| crystal | space group | system | functional | average DOS within approximately ±0.4 eV of the Fermi level [states/eV per atom] |
|---|---|---|---|---|
| Y2RuNi3Ga4 | P-4m2 | Al substituting for Ga (site 2 of 3), 1 in 16 | r2SCAN | 0.554 |
| Al3PtY3Si2 | #189 | neutral Y_i, supercell of 27 atoms | optB88-vdW | 0.416 |